Calculated properties

Calculations on thallium calcium niobium oxide (TlCa2NbO6) (#14) with GGA-PBEsol yield a volume per atom of 13 Å³ per atom.
Calculations on titanium tungsten oxide (Ti4W6O25) (#63) with r²SCAN+U yield a B0 of 89 GPa.
Calculations on cesium scandium gold antimonide (CsScAu2Sb2) (#194) with r²SCAN yield a volume per atom of 29 Å³ per atom.
Calculations on B2 AlRh (#221) with r²SCAN yield an intrinsic resistivity at 300 K of 4 μΩ·cm.
With HSE, we obtain for O5SbTa (#5) a net spin moment of 0.0 μB per atom.
Calculations on HfNb3Se2 (C2/m) with r²SCAN+rVV10 yield a formation enthalpy of -0.8 eV atom⁻¹.
Calculations on AsInS3 (#36) with the study of doping limits (r²SCAN+rVV10, against HSE06's band edges) yield an n-type pinning energy below the CBM of 0.52 eV and an EF − EV at the p-type doping limit of 0.15 eV.
With r²SCAN+rVV10, we obtain for As4CsPd4Rh4Zn2 (#123) a density of 8.66 g/cm^3, an E_hull (compound itself excluded from the hull) of 49 meV per atom, an atomisation energy per atom of 4.38 eV atom⁻¹ and an electronic density of states at the Fermi level N(EF) of 0.40 per eV per atom.
With r²SCAN+rVV10, we obtain for cesium selenide (Cs2Se2) (#71) a net spin moment of 0.0 μB per atom.
With PET-MAD, by classical dynamics, we obtain for cubic perovskite SrNbO3 (Pm-3m) (temperature: 1600) a mean αL (300–1600 K) from uMLIP molecular dynamics of 9.4 ppm/K.
With r²SCAN+rVV10, we obtain for LaCu3 (R-3m) a density of 8.24 g/cm^3, an E_hull (compound itself excluded from the hull) of 46 meV per atom, an atomisation energy per atom of 4.26 eV atom⁻¹ and an electronic density of states at the Fermi level N(EF) of 0.57 per eV per atom.
With r²SCAN, we obtain for BHf2N (#187) a shear modulus G of 167 GPa and a Young's modulus of 403 GPa.
Calculations on YGe (Pnma) with GGA-PBEsol yield a density of 6.10 g/cm^3, an E_hull (compound itself excluded from the hull) of -47 meV per atom and an electronic density of states at the Fermi level N(EF) of 0.45 per eV per atom.
With r²SCAN, we obtain for the (11-1) surface of Al3O4(OH) (Cc) a surface energy per unit area of 1.8 J m-2.
Calculations on a (0001)-oriented surface of lithium vanadium fluoride (Li2VF6) (#148) with HSE06, as a correction to r²SCAN+rVV10 yield an ionization potential from the HSE06 hybrid functional of 9.39 eV and an electron affinity χ of the lowest-energy surface calculated with HSE06 of 6.01 eV.
Calculations on tantalum boride (Ta2B) (#87) (temperature: 1500) with PET-MAD corrected by r²SCAN, by heating in classical dynamics yield a Ts (first symmetry-changing transition of the MD-averaged structure, DFT-corrected ML potential) of 1078 K.